First-principles data

Within evGW@r²SCAN, half-Heusler RhTiSb (F-43m) is found to have a calculated bandgap of 1.36 eV.

monoclinic ordered Sr2Zn0.5Cd0.5Bi2 (Cm) was studied in HISS, where its calculated bandgap equals 0.62 eV.

Within HSE06, rhombohedral Sn2RbCsO3 (R-3m) ((10-10)-plane biaxial strain: -1.6%) is found to have an average volume per atom of 24.8 Å³/atom.

Within HSE06, tetragonal ZrScSi2As2 (P4mm) is found to have a formation energy of -0.72 eV atom⁻¹.

Within r2SCAN, monoclinic ordered AlSi0.75Ge0.25P (Cm) is found to have an average volume per atom of 20.8 Å³/atom.

Within LDA, rhombohedral Bi2Hf3 (R-3m) is found to have an average volume per atom of 23.7 Å³/atom.

tetragonal GaMoNbSc (P4mm) ((110)-plane biaxial strain: -0.5%) was studied in optB88-vdW, where its density of states within about 0.2 eV of the Fermi energy equals 0.720 states/eV per atom, its average Fermi velocity equals 3.017 10⁵ m/s, its energy difference ΔE with respect to the unstrained lattice equals 0.444 meV per atom and its mean in-plane normal stress in the tension-positive convention equals -0.922 GPa.

Within r2SCAN, rhombohedral ordered SrS0.5Te0.5 (R-3m) is found to have a bulk modulus of 42 GPa.

Within BEEF-vdW, KSe (Immm) is found to have an average volume per atom of 39.4 Å³/atom.

monoclinic sodium hydroselenide (NaHSe) (P2_1/m) was studied in PET-OMAD-S (machine-learned potential), where its average volume per atom equals 18.7 Å³/atom.

rhombohedral NaGeSb (R3m) was studied in LDA, where its softest optical mode frequency at q = 0 (negative if unstable) equals 101.5 cm⁻¹.

Within LDA, trigonal Cu2Cd2Ca3As4 (P-3m1) (remark: doubtful: the gap is so narrow that the bands may be crossed or inverted) is found to have a calculated bandgap of 0.07 eV.